First-principles data

Q: What does rVV10 give for In3GaSe3S (Pm)?
A: The volume per atom is 28.6 Å^3/atom.

Q: What does r2SCAN give for Ca<sub>2</sub>O<sub>10</sub>Pb<sub>3</sub>Ti (P-1)?
A: The volume per atom is 13.8 Å^3/atom.

Task: estimate the PBEsol result for Ca3Ag2Zn (P4/mmm).
Answer: volume per atom 24.0 Å^3/atom

Q: What does r2SCAN give for Pb<sub>5</sub>Se<sub>6</sub>Sn (P2/m)?
A: The volume per atom is 29.1 Å^3/atom.

Task: estimate the MEAM (force field) result for MnCo2Ni12 (C2/m).
Answer: volume per atom 11.0 Å^3/atom

Task: estimate the r2SCAN result for Fe<sub>2</sub>Mg (P6<sub>3</sub>/mmc).
Answer: volume per atom 14.5 Å^3/atom

Q: What does PET-MAD-S 1.6 (machine-learned potential) give for ordered In<sub>0.75</sub>Ga<sub>0.25</sub>As<sub>0.25</sub>Sb<sub>0.75</sub> (Cm)?
A: The volume per atom is 31.8 Å^3/atom.

Task: estimate the PBEsol result for Ir<sub>3</sub>Pt<sub>3</sub>Rh<sub>2</sub> (C222).
Answer: volume per atom 14.2 Å^3/atom